Simulation summary

zincblende zinc sulfide [F-43m], (001)-plane biaxial strain: +1% by DFT (PBE) => theoretical minimum direct band gap 1.935 eV; vs experiment: unstrained ZnS (sphalerite, F-43m): band gap 3.6 eV
SiC (silicon carbide) [Imm2] by DFT (PBE) => theoretical minimum direct band gap 1.681 eV; vs experiment: SiC (cubic, F-43m): smallest direct gap 6.0 eV (300 K)
wurtzite AlN [P63mc], +1.2% uniaxial strain along [1-100] by GW (G0W0@PBE) => theoretical minimum direct band gap 5.675 eV; vs experiment: unstrained AlN (2H, P63mc): band gap 6.2 eV (direct)
zinc-blende AlP [F-43m] by HSE06 hybrid DFT => theoretical minimum direct band gap 4.216 eV; vs experiment: smallest direct gap 3.63 eV (zincblende, at zone centre, extrapolated to 0 K)